{"compound": "the reaction (CH3)3CNH2* → (CH3)3CNH* + H* on Mo(110) precovered with 10.7 CO per nm²", "system": "1.12 nm² cell", "method": "rev-vdW-DF2", "remark": "this method missed its lab check on clean surfaces' barriers; it binds differently on the clean surface", "ΔETS relative to the clean surface (gas-phase reference for both) [eV]": 1.54}
{"compound": "β-Si3N4(0001) with NH2 and NH coverages of 6.0 and 6.0 nm⁻²", "system": "band of the rock of NH2 bonded to two Si (one mode per cell) at the reacting site after the step N-MoF5* + NH3 → N-MoF4(NH2)* + HF (earlier: MoF6 binds at N-H and loses F as HF; one surface proton had also moved), lateral cell size 1.5 nm²", "method": "r²SCAN+rVV10", "remark": "such values missed their lab check in r2SCAN+rVV10; the product may have lower forms; less sure, as it couples to atoms that were held", "harmonic vibrational wavenumber ν̃ [cm^-1]": 750}
{"compound": "a-InGaO (In:Ga = 1:5)", "system": "O atom (bonded to 1 In and 2 Ga at 1.82 to 2.23 Å), defect-free, melt-quenched sample 5", "method": "LAK on r²SCAN geometries", "remark": "such values missed their lab check; a learned potential made the glass", "electric quadrupole coupling constant C_Q of the O-17 nucleus [MHz]": 5.42}
{"compound": "Ru(0001), with a quarter layer of O in hcp hollows (2×2)", "system": "C atom (bonded to H and 2 C) of intact adsorbed 2,2,6,6-tetramethyl-3,5-heptanedione (enol), coverage 0.57 per nm²", "method": "r²SCAN on r²SCAN+rVV10 geometries", "ground-state partial charge on C from Bader analysis [e]": 0.09, "net Bader charge of the core-ionized carbon atom, core-hole charge included [e]": -1.29, "gain in QTAIM electron population of the adsorbate due to the core hole (exaggerates the charge transfer)": 0.65}
{"compound": "monoclinic ZrO2(-111), bare", "system": "reaction ZnEt2 → ZnEt* + Et* (dissociative adsorption), periodic cell with a 1.33 nm² cross section", "method": "HSE06-D3(BJ)//r²SCAN+rVV10", "remark": "not checked against measurements", "reactant adsorption energy (negative if bound) [eV]": -1.67, "E(product) − E(separated reactants) [eV]": -1.10, "E_product − E_separated reactants at the lowest-energy site found [eV]": -1.25}
{"compound": "clean Al(111)", "system": "ordered monolayer of the alkyne C12H5F17 (R-C≡CH → RCC* + ½ H2, R = 1H,1H,2H,2H-perfluorodecyl), packing density 2.42 molecules/nm², 1 per supercell", "method": "r²SCAN+rVV10 on rev-vdW-DF2 geometries", "remark": "this kind of calculation missed its lab check; such changes were mostly too negative; a thicker slab binds a little more weakly", "work function change upon coating [eV]": 0.02}
{"compound": "w-GaN:In with In at 8.33% of cation sites", "system": "film orientation (0001), -2% biaxial strain, single quasi-random Ga44In4N48 supercell, lowest unconstrained path located for switching 48 formula units", "method": "DFT (LDA)", "remark": "not checked against measurements", "energy barrier to polarisation reversal, ΔEb [meV per formula unit]": 130.6}
{"compound": "cubic cobalt monosilicide", "space_group": "P2_13, no. 198", "system": "freestanding 0.66 nm thick membrane with (100) surface orientation, made, 12 atomic layers, both surfaces ending in Co/Si, truncated 0.87 Å above the next Co/Si layer, ordered top-side Cl adsorbate layer, 5.2 × 10¹⁴ atoms/cm²", "method": "PBEsol on rescaled r²SCAN geometries", "remark": "a lower magnetic state may have been missed; functionals differ widely on its moments", "largest atomic moment, m_max [μ_B]": 0.39, "minimum local magnetic moment (negative if antiparallel to the largest) [μ_B]": -0.13, "summed site magnetic moments Σm_i per 13-atom cell [μ_B]": 0.14}
{"compound": "In-Ga-Zn oxide (amorphous, 3:2:1 metal atomic ratio)", "system": "Ga atom (bonded to 4 O; 3.59 Å from the defect) at an O vacancy (charge +2; the missing O was bonded to 2 In, 1 Ga and 1 Zn; nearest metals In at 2.3 Å, In at 2.3 Å, Ga at 2.3 Å, Zn at 2.4 Å and Ga at 3.6 Å)", "method": "DFT-r2SCAN", "remark": "such values missed their lab check; a learned potential made the glass; includes a lasting rearrangement of the glass; the sign means little, as η is near 1", "⁷¹Ga C_Q [MHz]": -16.4, "quadrupole asymmetry parameter η": 0.90}
{"compound": "bare amorphous Al2O3", "system": "surface Al atom (bonded to 3 O, and to C of the adsorbate; 0.3 Å below the adsorbate-free surface's top heavy atom) beside intact adsorbed CO, coverage 0.90 per nm²", "method": "HSE06 ΔSCF on r²SCAN+rVV10 geometries", "remark": "one small patch, and a learned potential made the glass", "aluminum 2p3/2 core-electron binding energy shift (ΔCEBE) from the same level in the substrate [eV]": -0.21}
{"compound": "diamond-cubic germanium", "space_group": "Fd-3m, no. 227", "system": "substitutional Cd dopant (CdGe), at the measured lattice, charge 0, spin 1, about C3v symmetry, nucleus: Ge with 4 Ge at 2.45 to 2.46 Å, 3.94 Å from the atom with the most spin, mean of 6 alike", "method": "DD-PBE0 on HSE06 geometries", "remark": "probably depends on the cell's size; sensitive to the k-mesh", "spin density integrated over the atom's Voronoi cell [electrons]": 0.030}
{"compound": "GaN(10-10) terminated by one OH per top Ga and one H per top N, loaded with 1.0 HCl/nm²", "system": "removal of one surface atom as NH3(g), lateral cell area of 0.99 nm²", "method": "RPBE//r²SCAN+rVV10", "remark": "not checked against measurements; a rebuilt layer, which a real surface needn't reach; an upper bound", "removal energy at the easiest site found, with any ligands taken from the surface [eV]": 0.14}
{"compound": "HF2⁻-mediated Si–O bond scission in the SiO2 model cluster SiF3-OSiH3 in water", "system": "1 M etchant, 3 more waters treated explicitly, associative channel, distinct from the lowest-lying path found", "method": "ωB97M-V/SMD//B3LYP-D4", "remark": "this method missed its lab check", "largest free energy barrier at 25 °C measured from the reactants or any preceding minimum [kJ/mol]": 25.9}
{"compound": "AlH(CH3O)* → Al(CH3O)* + H* step on Al-terminated D0₂₃-ZrAl3(110)", "method": "rev-vdW-DF2", "TS Al···H distance (bond cleavage) [Å]": 2.63, "ν_imag of the transition state (magnitude, slab frozen) [cm^-1]": 133, "net atomic Bader charges summed over the adsorbate in the transition state [e]": -1.20, "ZPE correction to the forward barrier [eV]": -0.04}
{"compound": "cassiterite (tin dioxide)", "system": "Ag at the Sn position (AgSn), charge -1, spin 1, about D2h symmetry, nucleus: Sn with 6 O at 2.02 to 2.08 Å, 3.72 Å from the atom with the most spin, mean of 4 alike", "method": "PBEsol on HSE06 geometries", "remark": "the isotropic part lacks core polarization", "isotropic ¹¹⁹Sn hyperfine coupling constant A_iso [MHz]": -103, "¹¹⁹Sn dipolar hyperfine coupling T (A∥ = a_iso + 2T) [MHz]": -3.10}
{"compound": "gaseous AlCl2(iPr-amd)", "system": "name: dichloro(N,N'-diisopropylacetamidinato)aluminium", "method": "binary-encounter-Bethe (BEB) theory on Hartree-Fock orbitals with an ωB97M-V threshold", "remark": "not checked against measurements", "electron energy at the ionization cross section maximum [eV]": 76}
{"compound": "interstitial O in the near-interface region of the Al2O3/GaN(0001) system", "system": "5.9 Å into the GaN from interface 1, the Ga face, (0001), of GaN against Al2O3, bonded to 4 Ga at charge +2, bonded to 3 Ga + 1 N at charge 0, Fermi level at the VBM of GaN, against O2 molecules", "method": "HISS", "remark": "one site in one model; not checked against measurements", "E_form(q = 0) [eV]": 1.70}
{"compound": "dissociation of adsorbed Ir(CH2CHCH2)2 into adsorbed Ir(CH2CHCH2)(CH2CHCH) and H on Ir(111)", "method": "harmonic transition-state theory on RPBE//rev-vdW-DF2", "log10(kf/s⁻¹) at 200 °C": 8.5, "log10(kf/s⁻¹) at 300 °C": 9.3, "log10(kf/s⁻¹) at 400 °C": 9.8, "base-10 logarithm of the per-site reverse rate constant in s⁻¹ at 300 °C and unit coverages": 6.1}
{"compound": "CdTe:Br (F-43m, N_Br = 9.0×10²⁰ cm⁻³, 6.25% of Te sites)", "system": "periodically arranged neutral impurities, cell dimensions from r2SCAN+rVV10 for the undoped crystal, no spin-orbit interaction", "method": "LAK on r²SCAN geometries", "remark": "not checked against measurements", "number of delocalised electrons contributed per dopant": 1}
{"compound": "ZB AlN containing 12.5% lithium and 12.5% vanadium (cation basis)", "system": "fully relaxed, single Al36Li6V6N48 SQS", "method": "DFT-r2SCAN", "remark": "the same calculation in HSE06 missed its lab check", "calculated E_gap (counting any defect levels) [eV]": 0.20}
{"compound": "In-Ga-Zn oxide (amorphous, 3:1:1 metal atomic ratio)", "system": "H atom (neighbours In at 1.74 Å (which has 4 O); nearest O at 2.46 and 2.78 Å; H at 2.26 Å) at an O vacancy holding two H (charge 0; as two H on metals; the missing O was bonded to 1 In and 2 Ga; nearest metals Ga at 2.0 Å, Ga at 2.2 Å, In at 2.7 Å, In at 3.4 Å and In at 3.6 Å)", "method": "LAK on r²SCAN geometries", "remark": "such values missed their lab check, which had only other elements; a learned potential made the glass", "C_Q(²H) [MHz]": 0.058, "quadrupole asymmetry parameter η": 0.12}
{"compound": "orthorhombic strontium bismuth tantalate", "space_group": "Cmc2_1, no. 36", "system": "Sc at the Ta position (ScTa), at the chemical-potential limit giving the lowest formation energy, Δμ(Sc) = -8.01 eV, Δμ(Ta) = -8.79 eV (elemental references)", "method": "r²SCAN with HSE06 band edges", "remark": "not checked against measurements", "E_form at the VBM (q = 0) [eV]": 2.64, "E_form at the VBM (q = -2) [eV]": 4.48, "formation energy with the Fermi level at midgap [eV]": 0.71}
{"compound": "gaseous Zr(vinyl)(NMe2)3⁻", "system": "doublet, anion of: tris(dimethylamido)(vinyl)zirconium", "method": "ωB97X-D3(BJ)", "remark": "the ion is at best metastable", "lowest integrated Hirshfeld spin density on a dimethylamido (NMe2) ligand": 0.02, "highest Hirshfeld fragment spin population among the dimethylamido ligands": 0.04}
{"compound": "reaction Ti(CH3)2Cp2(g) + (CH3)2NNH2(g) → TiN(s) + 2 CpH(g) + CH3NCH2(g) + CH3(g) + CH4(g)", "method": "RPBE//rev-vdW-DF2", "remark": "this method missed its lab check, putting depositions too far uphill", "reaction energy without zero-point or thermal corrections [eV]": -0.78, "Gibbs free energy change at 200 °C for gaseous reactants and products each at 1 bar [eV]": -3.33, "Gibbs free energy change at 300 °C for gaseous reactants and products each at 1 bar [eV]": -3.79, "Gibbs free energy change at 400 °C for gaseous reactants and products each at 1 bar [eV]": -4.24}
{"compound": "orthorhombic rhodium silicide", "space_group": "Pnma, no. 62", "system": "Pt impurity, chemical-potential range limited by precipitation of the pure elements or by vacancies forming spontaneously, without other compounds as competing phases", "method": "DFT-r2SCAN", "remark": "this method missed its lab check; this route is in doubt", "equilibrium activation energy Q for diffusion via Si vacancies in the Rh-rich limit, measured from its lowest-energy site [eV]": 2.73, "Q (V_Si mechanism, equilibrium, Si-rich, from the most stable site) [eV]": 7.81}
{"compound": "a-GaZnO (Ga:Zn = 1:5)", "system": "O atom (bonded to 1 Ga and 2 Zn; 3.34 Å from the defect) (the higher in coupling of 2 such) at interstitial H (charge +1; as a hydroxyl; nearest metals Zn at 2.4 Å, Ga at 2.5 Å, Zn at 2.6 Å, Zn at 2.6 Å and Zn at 2.8 Å)", "method": "LAK on r²SCAN geometries", "remark": "such values missed their lab check; a learned potential made the glass; includes a lasting rearrangement of the glass", "electric quadrupole coupling constant C_Q of the O-17 nucleus [MHz]": 4.61}
{"compound": "bimolecular gas-phase O-transfer step from Co(CO)2(NO) + N2O to CoO(CO)2(NO) + N2", "method": "r²SCAN-D4 on a saddle from the learned potential OrbMol-v2", "remark": "not checked against measurements; DFT didn't confirm this saddle; spin-contaminated; a far lower saddle may exist", "ΔEel(separated reactants → TS) for step 1 of 2 on the singlet potential energy surface [kJ/mol]": 137.2}
{"compound": "reaction 5 MoCl4(g) + 29/3 SiH3CH3(g) → Mo5Si3(s) + 20/3 SiCl3CH3(g) + 13 H2(g) + 3 CH4(g)", "method": "optB88-vdW//rev-vdW-DF2", "remark": "this method missed its lab check, putting depositions too far uphill", "reaction energy without zero-point or thermal corrections [eV]": -17.72, "Gibbs free energy change at 200 °C for gaseous reactants and products each at 1 bar [eV]": -20.47, "Gibbs free energy change at 300 °C for gaseous reactants and products each at 1 bar [eV]": -20.99, "Gibbs free energy change at 400 °C for gaseous reactants and products each at 1 bar [eV]": -21.54}
{"compound": "pristine (110) surface of rutile GeO2", "system": "ordered monolayer of the sulfonic acid C10H5F17O3S (R-SO3H → RSO3* + H*, R = 1H,1H,2H,2H-perfluorodecyl, H* on a surface anion), packing density 2.24 molecules/nm², 2 per supercell", "method": "rev-vdW-DF2", "remark": "this kind of calculation missed its lab check; sensitive to the slab's thickness; such changes were mostly too negative", "surface-dipole contribution to the work function change on coating (vacuum-level step, no band bending) [eV]": -0.89}
{"compound": "wet-etch cleavage of the Si–Sb linkage in SiF3–SbH2 by OH⁻ in aqueous solution, a cluster model for antimony-doped silicon", "system": "explicit solvation by 3 further H2O, 1 mol dm⁻³ etchant, by an associative mechanism", "method": "ωB97M-V/SMD//B3LYP-D4", "remark": "this method missed its lab check; no saddle was found, so a constrained structure stands in for it", "Gibbs free energy of the first transition state (Si-O bond formation and H transfer) relative to the separated reactants at 25 °C [kJ/mol]": 34.8}
{"compound": "one additional H atom incorporated in an amorphous Ru72B28 matrix", "system": "single structural model, most stable position, neighboring ruthenium atoms at 1.81, 1.88, 1.93 and 2.16 Å, no zero-point correction", "method": "DFT-r2SCAN", "remark": "this method missed its lab check on diffusion barriers; a learned potential made the glass", "lowest site solution energy per atom referenced to gaseous H2 [eV]": 0.00}
{"compound": "orthorhombic dinickel silicide", "space_group": "Pnma, no. 62", "system": "Ge interstitial (Ge(i))", "method": "RPBE on r²SCAN geometries", "remark": "not checked against measurements; it pushes an atom of Si off its site", "dissolution energy of Ge, referenced to bulk Ge [eV]": 3.88}